First-principles data

| Compound | Space group | Case | Theory | Remark | Result |
|---|---|---|---|---|---|
| clean (0001) surface of the β polymorph of Si₃N₄ | - | band of the N-C stretch of CH2 bonded to C and N (mixed with the rock of CH3 bonded to N; rock of CH3 bonded to C; the 2nd highest in wavenumber of 3 such; 2 modes per cell) at the reacting site after the step Hf(NEtMe)4 → Hf(NEtMe)3* + NEtMe*, lateral cell size 1.5 nm² | r2SCAN+rVV10 | the product may have lower forms | avg. bond length (stretching bonds) 1.470 Å; interatomic force constant along the bond axis, from the Cartesian Hessian 16.4 eV/Å²; assigned motion's contribution to the vibrational band 21 % |
| SiH3(NEt2) adsorbed on TiN(111), with a full layer of NH in the places of the next N | - | molecular adsorption, coverage 1.08 nm⁻² | rev-vdW-DF2 | not checked against measurements; an idealized termination | E_ads (negative for stable adsorption) -0.52 eV |
| substitutional fluorine at the oxygen site in a monoclinic HfO₂(010) capacitor with two W(110) electrodes and 5.6 extra oxygen atoms per nm² | - | monoclinic HfO₂ region, 9.9 Å away from the last atomic plane of the electrode at interface 1, bonded to 3×Hf, 9.4×10¹³ cm⁻² | DFT (r2SCAN) | one site in one model; not checked against measurements | formation energy at the Fermi energy of the electrode, using F₂ and O₂ molecules as chemical potential references 0.44 eV |
| hexagonal gallium nitride | - | missing N atom, charge +2, spin 1/2, about C3v symmetry, nucleus: Ga with 3 N at 1.88 Å, 3.58 Å from the atom with the most spin | DD-PBE0 on HSE06 geometries | this charge is never the stable one | e²qQ/h for ⁶⁹Ga 92.6 MHz; atomic spin population (Voronoi partitioning) 0.116 electrons |
| Ru(0001) (clean surface) | - | O atom (in C5H7CuO2; bonded to C and Cu) of the adsorbed product of the step Cu(acac)2 → Cu(acac)* + acac*, θ = 0.99 nm⁻² | r2SCAN+rVV10 | the product may have lower forms | length of the O–C bond 1.26 Å; length of the O–Cu bond 1.90 Å; perpendicular height above the outermost heavy atom of the adsorbate-free substrate 3.2 Å |
| TiAlN₂ | I4₁/amd | fluorine trapped by the nitrogen vacancy, F coordination: 3 Al + 3 Ti | DFT (r2SCAN) | - | Bader charge on F -0.95 e; fluorine atomic volume V from Bader partitioning 10.0 Å³ |
| amorphous indium-zinc oxide (1:3 In:Zn) | - | Zn atom (bonded to 4 O; to 5 O without the defect; 3.38 Å from the defect) at interstitial H (charge -1; as H on metal; nearest metals Zn at 1.6 Å, Zn at 1.8 Å, In at 2.2 Å, Zn at 2.6 Å and Zn at 3.4 Å) | DFT (r2SCAN) | such values missed their lab check; a learned potential made the glass; usually not the lowest form at this charge; includes a lasting rearrangement of the glass | ⁶⁷Zn NQCC (C_Q) -17.0 MHz; quadrupolar asymmetry 0.42 |
| zinc-blende gallium phosphide | - | substitutional O on the P site, lowest formation energy configuration for each q | hybrid DFT (HSE06) | not checked against measurements | lowest principal elastic dipole moment at charge 0 (positive sign: defect expands the lattice) -10.6 eV; intermediate eigenvalue of the elastic dipole tensor in charge state 0 (positive for lattice expansion) -10.6 eV; largest principal value of the elastic dipole tensor in charge state 0 (positive for lattice expansion) 0.2 eV |
| an O vacancy holding two H in amorphous In-Ga-Zn oxide (In:Ga:Zn = 5:1:6) | - | mean over sites | hybrid DFT (HSE06) | a learned potential made the glass; not checked against measurements | lowest E_m for one H jump from metal to metal, charge 0 0.70 eV |
| HfO₂:(Ca,Mo) in the polar Pca2₁ phase, on 6.25% and 6.25% of cation sites respectively | - | cell and ions relaxed to zero stress, single Hf₂₈Ca₂Mo₂O₆₄ SQS cell | DFT (LDA) | not checked against measurements | calculated VBM–CBM gap (counting any defect levels) 1.85 eV |
| surface reaction SiI₃N(C(CH₃)(NCH₃))(CH₃)(ads) → SiI₂N(C(CH₃)(NCH₃))(CH₃)(ads) + I(ads) on RhSi(011) (MnP structure, Si termination, b < a < c) | - | - | optB88-vdW//rev-vdW-DF2 | the same calculation in rev-vdW-DF2 missed its lab check | apparent activation energy relative to the gas-phase reactant -1.66 eV |
| single Cu atom on freestanding 1T-PtSe₂ monolayer with two Se vacancies at nearest sites on opposite faces | - | - | HSE06+rVV10 on r2SCAN+rVV10 geometries | the same calculation in r2SCAN+rVV10 missed its lab check; may not be converged | ΔE_TS for atom permeation, referenced to the gas-phase atom -2.65 eV; energy at the through-sheet saddle point with respect to an adatom on the defect-free sheet -0.93 eV |
| ZrCu₂Zn | Fm3̄m | r2SCAN-relaxed structure | hybrid DFT (HSE06) | - | ρ₀λ product (constant mean free path approximation) 16.7 ×10⁻¹⁶ Ω m² |
| atomic S adsorbed on bare cubic TaN(100), distorted | - | θ = 0.65 nm⁻² | RPBE | the thin slab distorts; the surface is metastable, as it has a lower form | shortest bond from adsorbate S to surface Ta 2.19 Å |
| dissociative attachment of a free electron to LaCl₂I (gas phase, products LaClI⁻ and Cl) | - | - | r2SCAN-D4//ωB97X-D3(BJ) | not checked against measurements | thermochemical threshold at 0 K 3.95 eV |
| 3-layer stack of InSe in AbbA BaaB AbbA stacking | - | sites labeled bottom to top, uppercase for anions and lowercase for cations | optB86b-vdW | not checked against measurements | lattice parameter fixed to that of the isolated monolayer 4.022 Å; interlayer E_bind (per interface) 18.51 meV/Å^2; potential step (top vacuum minus bottom vacuum) 0.0 mV; P_2D (out of plane, positive upward) 0.000 pC/m |